Simulation summary

With MACE-MPA-0 (machine-learned potential), we obtain for AlIn₃Ge₂S₂ [C2, No. 5] a GH of 16.92 GPa, a VRH Young's modulus of 45.75 GPa, a ν (Hill average) of 0.352, a longitudinal wave speed cL in a polycrystal of 4.064 km/s, an aggregate shear-wave velocity VS of 1.942 km/s and a Debye temperature from elastic constants of 217.1 K. With DFT (PBEsol), we obtain for HfV₂WO₁₀ [P4, No. 75] a GH of 49.96 GPa, a VRH Young's modulus of 129.9 GPa, a c11 of 241.1 GPa, a c12 of 42.26 GPa and a c13 of 49.30 GPa. Calculations on Hg2AgAlS4 [I-42m] with r2SCAN meta-GGA yield a GH of 16.93 GPa, a VRH Young's modulus of 46.65 GPa, a c11 of 79.62 GPa, a c12 of 57.22 GPa and a c13 of 56.63 GPa. Calculations on LaPtPdAu [Pmmm] with PET-OMAD-S (machine-learned potential) yield a GH of 25.39 GPa, a VRH Young's modulus of 71.26 GPa, a ν (Hill average) of 0.403, a longitudinal wave speed cL in a polycrystal of 3.364 km/s, an aggregate shear-wave velocity VS of 1.355 km/s and a Debye temperature from elastic constants of 170.8 K. Calculations on In₂SnTe₅ [P1, No. 1] with PET-MAD-S 1.6 (machine-learned potential) yield a GH of 8.85 GPa, a VRH Young's modulus of 22.22 GPa, a ν (Hill average) of 0.255, a longitudinal wave speed cL in a polycrystal of 2.297 km/s, an aggregate shear-wave velocity VS of 1.317 km/s and a Debye temperature from elastic constants of 127.2 K. Calculations on ordered ZrTe₀.₂₅Se₁.₇₅ [P3m1, No. 156] with rVV10 yield a GH of 21.02 GPa, a VRH Young's modulus of 52.03 GPa, a maximum zone-centre vibrational frequency of the computational cell of 237.5 cm^-1, a ΔH_mix relative to ZrTe₂ (P3̄m1) and ZrSe₂ (P3̄m1) of 5.376 meV/atom and a ν (Hill average) of 0.238. With SevenNet-l3i5 (machine-learned potential), we obtain for Li₂CuSbS₄ [I4̄, No. 82] a GH of 14.31 GPa, a VRH Young's modulus of 37.56 GPa, a maximum zone-centre vibrational frequency of the computational cell of 357.0 cm^-1, a ΔH_mix relative to Cu₃SbS₄ (I4̄2m) and Li₃SbS₄ (I4̄2m) of -4.609 meV/atom, a ν (Hill average) of 0.312 and a longitudinal wave speed cL in a polycrystal of 4.065 km/s. With PET-OMAD-S (machine-learned potential), we obtain for SnSi₅ [P2/m, No. 10] a GH of 41.21 GPa, a VRH Young's modulus of 104.7 GPa, a ν (Hill average) of 0.270, a calculated Vickers hardness (empirical relation) of 6.222 GPa, a longitudinal wave speed cL in a polycrystal of 6.336 km/s and an aggregate shear-wave velocity VS of 3.556 km/s.